First-principles data

[OFR2] tetragonal TaRu₃Si₂ in P4/mmm: calculated VBM–CBM gap = 0.00 eV
[HSE06] tetragonal LaYBC₂(100) slab in I4mm, 9.4 Å thick: DOS within ~0.2 eV of EF = 0.340 states/eV per atom